Simulation summary

* (2×1)-reconstructed Si(100) surface with each dimer atom capped by a single H, band of the Ru-C stretch of CH bonded to two C and Ru (the higher in wavenumber of 2 such; one mode per cell) at the reacting site after the step Si-H* + RuCp2 → Si-Ru(C5H5)* + CpH, 1.2 nm² supercell: GGA-PBEsol (remark: the product may have lower forms) ⟨d⟩ of the stretching bonds 2.143 Å
* bare (1̄11) surface of monoclinic HfO₂, band of the C-H stretch of CH3 bonded to N (mixed with the symmetric C-H stretch of CH3 bonded to Si; the 2nd highest in wavenumber of 3 such; one mode per cell) at the reacting site after the step SiMe3(NMe2) → SiMe3* + NMe2*, 1.3 nm² supercell: GGA-PBEsol (remark: the product may have lower forms) ⟨d⟩ of the stretching bonds 1.105 Å
* α-cristobalite SiO2(101) with 4.9 single silanols per nm², band of the Si-O stretch of OH bonded to Si (mixed with the bend of OH bonded to Si; motion of the slab's own bonds; 3 modes per cell) at the reacting site before the step O-H* + Mo(NtBu)2(NMe2)2 → O-Mo(NtBu)2(NMe2)* + HNMe2, 1.6 nm² cell: GGA-PBEsol ⟨d⟩ of the stretching bonds 1.642 Å
* hydroxylated MgO(111), with 13.1 bridging OH per nm², band of the O-H stretch of weakly hydrogen-bonded OH bonded to Hf and three Mg (2 modes per cell) at the reacting site after the step O-H* + HfCl4 → O-HfCl3* + HCl, 0.9 nm² supercell: r2SCAN+rVV10 (remark: the product may have lower forms) ⟨d⟩ of the stretching bonds 0.969 Å, longitudinal Cartesian force constant between the bonded atoms 46.2 eV/Å², H···O hydrogen bond distance 2.39 Å
* hydroxylated α-Al2O3(0001), with 15.3 bridging OH per nm², band of the O-H stretch of weakly hydrogen-bonded OH bonded to two Al (2 modes per cell) at the reacting site after the step O-H* + SiMe3(NMe2) → O-SiMe3* + HNMe2, 1.4 nm² cell: rev-vdW-DF2 (remark: the product may have lower forms) ⟨d⟩ of the stretching bonds 0.967 Å
* AlN(10-10), with one NH2 on each top Al and one H on each top N, band of the Si-N stretch of NH bonded to Al and Si (mixed with the skeletal bend at Si bonded to three C and N; bend of NH bonded to three Al; one mode per cell) at the reacting site after the step N-H* + SiMe3(NMe2) → N-SiMe3* + HNMe2, 0.9 nm² cell: r2SCAN+rVV10 (remark: the product may have lower forms) ⟨d⟩ of the stretching bonds 1.734 Å, longitudinal Cartesian force constant between the bonded atoms 19.0 eV/Å², portion of the band attributable to the stated motion 36 %
* clean Cu(111) surface, band of the symmetric C-H stretch of CH2 bonded to C and S (one mode per cell) at the reacting site after the step EtSH → SEt* + H* (EtSH dissociates at a bond to H), 0.9 nm² supercell: r2SCAN+rVV10 (remark: the product may have lower forms) ⟨d⟩ of the stretching bonds 1.096 Å, longitudinal Cartesian force constant between the bonded atoms 28.9 eV/Å²
* clean Si0.75Ge0.25(001)-2×1, band of the symmetric Si-H stretch of SiH3 bonded to Si (one mode per cell) at the reacting site after the step SiH4(g) → SiH3* + H* (at the two atoms of one dimer (bare Si and bare Si)), 2.4 nm² supercell: r2SCAN+rVV10 (remark: the product may have lower forms) ⟨d⟩ of the stretching bonds 1.487 Å, longitudinal Cartesian force constant between the bonded atoms 16.4 eV/Å²